Simulation summary

crystal & space group & theory & ΔH$_{mix}$ relative to Co$_2$PtAl$_4$ (R$\bar{3}$m) and Rh$_2$PtAl$_4$ (R$\bar{3}$m) [meV per atom] \\
\hline
Co3RhPt2Al8 & Cm & SevenNet-l3i5 (machine-learned potential) & -1.889 \\